Calculated properties

## gaseous MoO2(OH), name: hydroxodioxomolybdenum
ωB97M-V//ωB97X-D3(BJ) results
energy change on structural relaxation of the cation after vertical ionization: -0.32 eV
anion energy change on optimisation from the neutral molecule's geometry: -0.21 eV

## α-quartz SiO2 [P3221], C on Si's site next to interstitial Cu, charge +2, spin 1/2, about C1 symmetry, nucleus: Cu with 3 O at 1.80 to 2.14 Å and 1 Si at 2.61 Å, part of the defect and with the most spin
DD-PBE0 on HSE06 geometries results
remark: not checked against measurements
⁶³Cu quadrupole coupling constant C_Q: 65.9 MHz

## amorphous In-Ga-O with In:Ga = 3:1, O vacancy (charge +1; the missing O was bonded to 3 In; nearest metals In at 2.1 Å, In at 2.3 Å, In at 2.4 Å, In at 2.8 Å and Ga at 3.7 Å)
LAK on r²SCAN geometries results
remark: not checked against measurements; a learned potential made the glass; it may ionize in a larger cell; this form is never the stable one in HSE06
rms width of the whole ESR spectrum from In, Ga and H hyperfine coupling: 145.3 mT
standard deviation σ of the entire In, Ga and H hyperfine pattern in ESR after removing the nucleus with the largest contribution: 72.1 mT
spin participation ratio (as a fraction of a cell of about 180 atoms): 0.085

## gaseous Si(OMe)(OEt), name: ethoxo(methoxo)silicon
ωB97M-V//ωB97X-D3(BJ) results
energy change on structural relaxation of the cation after vertical ionization: -0.68 eV

## gas-phase dissociative electron attachment e⁻ + AsHMe → AsH⁻ + CH3
CCSD(T)//ωB97X-D3(BJ) results
remark: not checked against measurements
thermochemical threshold at 0 K: 1.41 eV

## cyclic adsorbate cyclo[C(CH2CH3)CCHCHCH] on a Ru(10-15) slab
rev-vdW-DF2 results
d_min(C–Ru), adsorbate C to surface Ru: 2.03 Å
r_max(C–C), adsorbate-internal bonds: 1.52 Å

## gaseous Ru(CO)(N2), name: carbonyl(dinitrogen)ruthenium
PBE0-D3(BJ)//ωB97X-D3(BJ) results
remark: not checked against measurements
vertical ionization energy: 7.63 eV
first adiabatic ionization energy: 7.53 eV
vertical electron affinity: 1.09 eV
electron affinity (adiabatic): 1.24 eV
first VDE of the corresponding monoanion: 1.26 eV

## the gas-phase dissociative ionization e⁻ + AsCl2(NEt2) → AsCl2 + NEt2⁺ (rearranged) + 2 e⁻
PBE0-D3(BJ)//ωB97X-D3(BJ) results
remark: not checked against measurements
thermochemical threshold at 0 K: 7.60 eV

## Si dangling bond back-bonded to two N and one O near the Si4O5N2/Si(001) interface, 4.1 Å into the amorphous Si4O5N2 from interface 1, total charge 0, reaction: Si-H + HF → Si-F + H2
HSE06 hybrid DFT results
remark: one path at one site in one model; an end point may not be fully relaxed; more than one step, with one saddle converged; not checked against measurements
activation energy of the forward reaction: 1.12 eV

## cubic AlIn3As4 [P-43m], B_As, an ordered alloy
DD-RSH-CAM results
remark: spin-orbit coupling matters here, and is left out
(1-/2-) CTL above the VBM: 0.50 eV
(1-/2-) CTL below the CBM: 0.65 eV

## gaseous GaBr3(CO), name: tribromo(carbonyl)gallium
PBE0-D3(BJ)//ωB97X-D3(BJ) results
remark: not checked against measurements
vertical ionization energy: 10.11 eV
first adiabatic ionization energy: 9.79 eV
vertical electron affinity: 0.52 eV
electron affinity (adiabatic): 2.09 eV
first VDE of the corresponding monoanion: 3.18 eV

## H_i in a-InGaZnO4 (quench rate 3 K/ps), 168-atom sample no. 4, Fermi level at the conduction band minimum, against ½H2
r2SCAN meta-GGA results
remark: a learned potential made the glass; the activation energy is too high, to judge by measurements
E_form,min + E_mig (long-range), charge +1: 0.13 eV

## beta-Ga2O3 [C2/m], nearest-neighbor S_O–H_i pair, charge +1, on the O site with 3 Ga at 1.84 to 1.94 Å, atom: Ga with 3 O at 1.81 to 1.86 Å and 1 S at 2.19 Å, 2.2 Å from the defect
PBEsol ΔSCF on r²SCAN geometries results
remark: such values missed their lab check, which had only other elements
Ga 2p BE shift referenced to the same crystallographic site in the pristine host: 0.41 eV
Ga 2p binding energy minus its site-averaged value in the defect-free lattice: 0.48 eV

## gaseous MnBr(CO)5, name: bromopentacarbonylmanganese
ωB97M-V//ωB97X-D3(BJ) results
remark: not checked against measurements; the double hybrid and the other functionals disagree
vertical ionization energy: 8.68 eV
vertical electron affinity: 0.37 eV

## the gas-phase dissociative ionization e⁻ + BH3(py) → BH3 + pyridine⁺ + 2 e⁻, py: pyridine
PBE0-D3(BJ)//ωB97X-D3(BJ) results
remark: not checked against measurements
thermochemical threshold at 0 K: 10.44 eV

## bixbyite In2O3, O_i, net spin 1 μB at charge +1 and 0 μB at charge 0
HISS results
remark: this method missed its lab check
(1+/0) CTL above the VBM: 1.45 eV
(1+/0) CTL below the CBM: 2.10 eV

## bilayer of WSSe (Se-W-S from the bottom) on WSSe (S-W-Se from the bottom) in AbA BaB stacking, sites lettered from the bottom, anions in capitals
DFT-LDA results
remark: not checked against measurements
interlayer spacing d (between the facing atomic planes): 3.087 Å
rigid-layer shear (C) mode frequency: 19.6 1/cm
rigid-layer breathing mode frequency: 29.1 1/cm

## Pca2_1 ZrO2 (100) slab in vacuum (6 cation layers), polar axis c, 1×2 cell, bare
one-shot HSE06 on r²SCAN+rVV10 orbitals and geometries results
remark: not checked against measurements
E_surf (mean of both faces): 1.37 J m-2
relative energy with the bulk monoclinic (P21/c) phase set to zero: 429.8 meV per cation
bulk energy of the parent phase with respect to monoclinic P21/c bulk: 62.4 meV per cation

## gaseous Si2H5(NiPr2), name: (diisopropylamino)disilane
ωB97M-V//ωB97X-D3(BJ) results
remark: the ion is at best metastable
electron affinity (adiabatic): -0.65 eV

## monoclinic HfO2 [P2_1/c], nearest-neighbor Mg_Hf–N_O pair, charge 0, at a 3-fold site of O, C1 symmetry, local vibrational mode: the only one, mainly a stretch of O-N
r2SCAN meta-GGA results
remark: its lab check passed, but had no case like this
wave number within the harmonic approximation: 1031 1/cm
harmonic LVM frequency (defect nitrogen as ¹⁵N instead of ¹⁴N): 1012 1/cm
¹⁸O-labelled mode wavenumber in the harmonic approximation (label replacing one ¹⁶O at 1.39 Å from the N of the defect): 1006 1/cm

## CHNH2* → CHNH* + H* on Si-terminated HfSi(210) (b < c < a)
rev-vdW-DF2 results
remark: not checked against measurements
energy of reaction with all species adsorbed separately: 0.22 eV

## diamond cubic Si [Fd-3m], Pb_Si, neutral, 1e20 defects/cm³
PBEsol (partly with r²SCAN force constants) + T-matrix and Boltzmann transport results
remark: the same calculation in r2SCAN missed its lab check
mean defect-induced phonon scattering rate at 1 THz: 2.8 ns⁻¹
mean defect-induced phonon scattering rate at 1.5 THz: 100 ns⁻¹
mean defect-induced phonon scattering rate at 2 THz: 290 ns⁻¹
mean defect-induced phonon scattering rate at 3 THz: 39 ns⁻¹
mean defect-induced phonon scattering rate at 4 THz: 60 ns⁻¹
mean defect-induced phonon scattering rate at 6 THz: 76 ns⁻¹

## amorphous InGaZnO_x (In/Ga/Zn molar ratio 1/1/2), Zn atom (bonded to 4 O; 3.90 Å from the defect) at an O vacancy holding one H (charge -1; as H on metal; the missing O was bonded to 1 In, 1 Ga and 2 Zn; nearest metals In at 1.7 Å, In at 2.1 Å, Zn at 2.2 Å, Ga at 2.7 Å and Zn at 3.2 Å)
LAK on r²SCAN geometries results
remark: such values missed their lab check; a learned potential made the glass; metals trap two of the electrons, and in HSE06 such forms are almost never as stable as charge +1; includes a lasting rearrangement of the glass
⁶⁷Zn NMR quadrupolar coupling parameter C_Q: 15.1 MHz

## gaseous CH2OMe, name: methoxymethyl radical
B2GP-PLYP-D3(BJ)//ωB97X-D3(BJ) results
first adiabatic ionization energy: 6.94 eV